DFT results

crystal  space group  method  DOS near EF (about ±0.2 eV) [states/eV per atom]  average vF [10⁵ m/s]  modulus of rigidity (Hill average) [GPa]  modulus of elasticity (Hill average) [GPa]  c11 [GPa]  c12 [GPa]
cubic NbVW₂  #225  PBEsol  0.721  6.351  77.42  210.8  399.1  180.9